First-principles data

1. bare TiN(100), O atom (bonded to S) of intact adsorbed MeSO3H, coverage 0.86 per nm²: r2SCAN on r2SCAN+rVV10 geometries (remark: at best metastable, as a reacted form is lower) net Bader charge of the oxygen atom in the ground state -1.31 e
2. monoclinic HfO$_{2}$(001) film with TaN(001) top and bottom electrodes, O atom (bonded to 2 Hf at 1.98 to 2.19 Å and 1 Ta at 2.09 Å; 3.0 Å from the defect's centre; 2.0 Å into the monoclinic HfO2(001) from the electrode's outer plane) at O on N's site (in the electrode's outer plane) in a stack: PBEsol ΔSCF on r2SCAN geometries (remark: atoms' shifts narrowly missed their lab check; one small model of the interface; the stack has a lower, rebuilt form; the oxide's binding energies are probably too high) O 1s binding energy relative to the Fermi level, calibrated to one measured line 531.50 eV
3. phosphosilicate glass with one P to eight Si (modelled as Si32P4O74), one Ar atom, at one cell's bottleneck, in a ring of 9 Si and 9 O atoms, centred 1.56 Å from the nearest atom of the undisturbed glass, closest contact Ar to O 2.63 Å: PBE0-D3(BJ) on r2SCAN+rVV10 geometries (remark: not checked against measurements; the glass is a bond-switching model) energy barrier for permeation from the gas phase to the highest saddle point on the most favourable path through the glass 1.56 eV, E$_{TS}$ − E$_{min}$ for diffusion (TS: highest point of the easiest path through the glass, min: lowest-energy site) 1.81 eV
4. GeBr⁺ + H + 2e⁻ channel in electron ionization of gaseous GeHBr: PBE0-D3(BJ)//ωB97X-D3(BJ) (remark: not checked against measurements) 0 K thermochemical threshold energy 10.00 eV
5. monoclinic HfO$_{2}$, space group P21/c, with La on 6.25% and Nb on 6.25% of cation sites, clamped to the polar phase's (001) plane at +2% biaxial strain, in its own lowest orientation, one quasi-random Hf28La2Nb2O64 cell: r2SCAN+rVV10 (remark: not checked against measurements) average low-frequency dielectric constant at constant strain 19.9, static out-of-plane κ at fixed strain, long and twofold axes in the film plane 23.2, average high-frequency dielectric constant ε$_{∞}$ 4.67, minimum principal value of the static relative permittivity tensor at fixed strain 16.0, intermediate principal low-frequency dielectric constant at constant strain, ionic plus electronic 19.9, maximum principal static dielectric constant, strain-clamped 23.9
6. GaN(10-10), with one OH on each top Ga and one H on each top N, etch step *Ga + *OH + HBr(g) → *Ga-Br + H2O(g) (HBr turning OH into H2O), 0.99 nm² cell: transition-state theory on rev-vdW-DF2//r2SCAN+rVV10 (remark: not checked against measurements; a higher saddle may lie on the way; the saddle covers only a later part of the step) log₁₀[k(25 °C)/s⁻¹] for crossing the barrier from the path's starting point 7.0, log₁₀[k(250 °C)/s⁻¹] for crossing the barrier from the path's starting point 9.4, log₁₀[k(600 °C)/s⁻¹] for crossing the barrier from the path's starting point 10.8
7. amorphous oxide with a metal composition of In:Ga:Zn = 3:1:2, Ga atom (bonded to 4 O; to 5 O without the defect; 2.18 Å from the defect) at an O vacancy (charge +2; the missing O was bonded to 3 In and 1 Ga; nearest metals Ga at 2.2 Å, In at 2.3 Å, In at 2.4 Å, In at 2.5 Å and Zn at 3.2 Å): HSE06 on r2SCAN geometries (remark: such values missed their lab check; a learned potential made the glass; the sign means little, as η is near 1) gallium-71 quadrupolar coupling C_Q -14.4 MHz
8. RhAl (space group Pm-3m), in shear on (112) along [-1-11], other stresses relaxed: r2SCAN min. Rh-Rh distance at max. stress (neighbors defined at zero strain) 2.78 Å, maximum Rh-Rh distance at maximum stress among pairs that are neighbors at zero strain 3.54 Å, min. Al-Al distance at max. stress (neighbors defined at zero strain) 2.78 Å, maximum Al-Al distance at maximum stress among pairs that are neighbors at zero strain 3.54 Å, smallest rhodium–aluminum separation at maximum stress between atoms that were neighbours at zero strain 2.54 Å, maximum Rh–Al bond length at peak stress (bonds as defined in the unstrained crystal) 2.74 Å
9. amorphous HfO2 with 6.7 OH per nm², after adsorbing 1.7 HCl per nm², 1.20 nm² cell: r2SCAN+rVV10 (remark: one patch of a glass that a learned potential made) HOMO level of the slab's upper half relative to vacuum -6.21 eV, lowest unoccupied state in the upper half of the slab, referenced to the vacuum level -1.92 eV
10. Ga vacancy with added H near the interface of amorphous SiO$_{2}$ on amorphous InGaZnO$_{4}$, 2.6 Å into the amorphous InGaZnO4 from interface 1: HSE06 (remark: one site in one model; the defect moves or rebonds away from this site; includes a wider rearrangement of the stack; not checked against measurements) dissociation energy for release of a free H atom, defect charge q = +2 in both initial and final states 5.23 eV
11. clean Mo(110), ordered monolayer of the carboxylic acid C7H6O2 (R-COOH → RCOO* + ½ H2, R = phenyl), 3.58 molecules per nm², 1 per cell: BEEF-vdW on rev-vdW-DF2 geometries (remark: not checked against measurements; a carboxylate has bent over, and binds through its carbon too) ΔE$_{rxn}$ per molecule (vs uncoated surface + gas, negative if favourable) -1.99 eV
12. solid Os3(C5HF6N2)(CO)10H (C5HF6N2 has SMILES FC(F)(F)c1cc(C(F)(F)F)[n-]n1), molecular crystal, space group P21/c, 4 formula units per primitive cell: r2SCAN-D4//rev-vdW-DF2 (remark: the same calculation in rev-vdW-DF2 missed its lab check on differences between like compounds) sublimation energy at 0 K without ZPE 125.1 kJ mol⁻¹, approximate solid-to-gas enthalpy change at 298 K (static energy change − 2RT) 120.1 kJ mol⁻¹, D4 vdW part of the vibrationless sublimation energy 88.6 kJ mol⁻¹
13. reaction of the OH⁻ ion with GeH(SiH$_{3}$)F-H (a cluster model of SiGe) in water that breaks the Ge-H bond, 3 further explicit waters, etchant at 1 mol/L, associative path: DLPNO-CCSD(T)/CBS//B3LYP-D4 plus ωB97M-V/SMD solvation (remark: this method missed its lab check; in ωB97M-V/SMD it lies below a neighboring minimum, so is no barrier from that side) Gibbs free energy of TS3 (H transfer) relative to the separated reactants at 25 °C 93.2 kJ mol⁻¹
14. Sb in place of one Cu atom 3.6 Å below the Cu(100) surface: r2SCAN+rVV10 on rescaled rev-vdW-DF2 geometries (remark: the same calculation in rev-vdW-DF2 missed its lab check on pure metals) formation energy of substitutional Sb at the Cu site relative to SbH$_{3}$(g) − 3/2 H$_{2}$(g) and Cu(s) -0.68 eV, segregation energy E$_{seg}$ with respect to the same type of site at a depth of 5.4 Å (negative if this site is favoured) 0.05 eV
15. (111) SrTiO$_{3}$/LaAlO$_{3}$ perovskite SL, 3 and 1 cation planes in turn, stress-free, space group P1, pseudocubic axes a ≤ b ≤ c, single domain at 0 K and fixed strain: LDA (remark: the same calculation in r2SCAN+rVV10 missed its lab check; the cell is polar, so this may be a frozen ferroelectric's response; omits the quantum motion that keeps real SrTiO3 non-polar) relative permittivity perpendicular to the layers, evaluated between ±1 MV/cm 64.1, polarization induced by 1 MV/cm (normal to the layers, in the stiffer sense) 5.55 μC/cm², energy density stored at 1 MV/cm (normal to the layers, in the stiffer sense) 2.76 J/cm³, polarization induced by 1 MV/cm (normal to the layers, in the softer sense) 5.63 μC/cm², energy density stored at 1 MV/cm (normal to the layers, in the softer sense) 2.82 J/cm³
16. pair of neutral Sc and Br atoms in vacuum, lowest electronic state found, spin-unrestricted: scalar-relativistic CCSD(T) (remark: unlike r2SCAN's) net number of unpaired electrons at 1.2 Å 2, net number of unpaired electrons at 1.3 Å 0.00, net number of unpaired electrons at 2 Å 0.00, net number of unpaired electrons at 2.2 Å 0.00
17. α-Al$_{2}$O$_{3}$ (space group R$\bar{3}$c, no. 167), point defect Hf$_{\mathrm{Al}}$, charge +1, no free-carrier scattering, 1e20 defects/cm³: r2SCAN + T-matrix and Boltzmann transport (remark: this method missed its lab check on dopants that give free carriers; the defect's scattering is probably a little low) average inverse relaxation time for phonon-defect scattering at 2 THz (force-constant change ΔK only) 0.30 ns⁻¹, average inverse relaxation time for phonon-defect scattering at 3 THz (force-constant change ΔK only) 1.7 ns⁻¹, average inverse relaxation time for phonon-defect scattering at 4 THz (force-constant change ΔK only) 6.4 ns⁻¹, average inverse relaxation time for phonon-defect scattering at 6 THz (force-constant change ΔK only) 75 ns⁻¹, average inverse relaxation time for phonon-defect scattering at 8 THz (force-constant change ΔK only) 110 ns⁻¹, average inverse relaxation time for phonon-defect scattering at 12 THz (force-constant change ΔK only) 120 ns⁻¹
18. OsAl (space group Pm$\bar{3}$m, no. 221), Cl trapped at a vacancy of Os, Cl next to 8 Al and 5 Os, including the vacancy's formation, Cl taken from HCl with release of H2, removed Os referred to the pure element: r2SCAN (remark: not checked against measurements) E$_{sol}$ (no ZPE) 4.02 eV, ZPE-corrected solution energy 4.00 eV
19. Ru(cyclo[CH2CHCHCHCHCH])(CO)3 adsorbed on Ru(0001): rev-vdW-DF2 (remark: some starts fell apart, so it may be short-lived) net charge of the adsorbed species by Bader analysis -1.20 e, Δφ on adsorption at 1.59 nm² per adsorbate -0.38 eV, highest-frequency harmonic mode of the adsorbate 3070 cm-1
20. gas-phase reaction RhCp(chd) + H2 → RhH(chd) + CpH, chd: 1,3-cyclohexadiene: r2SCAN-D4//PBE0-D3(BJ) (remark: not checked against measurements) reaction enthalpy ΔH$_{r}$ at T = 298 K 239.4 kJ mol⁻¹
21. a free-standing (010) film of 6 cation layers cut from polar orthorhombic (Pca21) Hf0.5Zr0.5O2, polar axis c, Hf and Zr in alternate planes, with 3 H2O taken up on each face per 27 Å² cell: r2SCAN+rVV10 (remark: not checked against measurements; some molecules are loosely bound and turn easily; sensitive to the arrangement of H; the k-mesh can miss a band edge) energy from the valence band maximum to the vacuum level (average of both surfaces) 6.36 eV, electron affinity averaged over both surfaces 1.75 eV, computed electronic band gap (counting any surface states) 4.6 eV
22. a-HfO$_{2}$ with Pt(111) top and bottom electrodes, model's 2 Pt atoms bonded to nine Pt and two Hf in the electrode in a stack: PBEsol on r2SCAN geometries (remark: atoms' shifts narrowly missed their lab check; one small model of the interface; the stack has a lower, rebuilt form) mean Pt 4f XPS binding-energy shift (initial-state approximation, referenced to the mean line position inside the electrode) -0.39 eV, minimum initial-state contribution to the Pt 4f binding-energy shift, measured from the mean line inside the electrode -0.40 eV, maximum Pt 4f initial-state CLS with respect to the average line position in the electrode interior -0.38 eV
23. dissociative attachment of a free electron to an isolated FeBr molecule producing Fe and Br⁻: r2SCAN-D4//ωB97X-D3(BJ) (remark: not checked against measurements; a ground state's spin is unsure) 0 K thermochemical threshold energy -0.01 eV
24. low-density a-InGaZnO$_{4}$ (ρ = 5.24 g/cm³), O atom (bonded to 2 In and 1 Zn; to 2 In and 2 Zn without the defect; 3.02 Å from the defect) at an O vacancy holding two H (charge 0; as two H on metals; the missing O was bonded to 2 Ga and 2 Zn; nearest metals Ga at 1.8 Å, Zn at 2.1 Å, Ga at 2.7 Å, Zn at 2.7 Å and Zn at 3.6 Å): r2SCAN (remark: such values missed their lab check; a learned potential made the glass; includes a lasting rearrangement of the glass) ¹⁷O quadrupole coupling C_Q (eQV_zz/h) 6.09 MHz, η$_{Q}$ 0.42